As measured, Mg0.5Zn0.5O (alloy) has a band gap of 4.5 eV (film).
Task: estimate the HSEsol result for MgZnO2 (space group C2/m).
Answer: theoretical VBM–CBM gap 3.93 eV

Task: estimate the N12-SX result for Na2ZnSnS4 (space group I-42m).
Answer: mean atomic volume 24.7 Å^3/atom